First-principles data

[DFT-r2SCAN] tetragonal NaBrCl4 (space group P4/mbm, No. 127): magnetic moment = 0.0 μB per atom